Calculated properties

According to r2SCAN meta-GGA, Cd2Al2O5 in Ima2 has a ΔE_f of -2.33 eV/atom.